With rVV10, we obtain for a neutral missing S atom (VS) (site 2 of 5) in Hf2Zr2TaS10 (P-3m1) (45 atoms per supercell, pure elements as reference) a defect formation enthalpy ΔHf of 2.62 eV.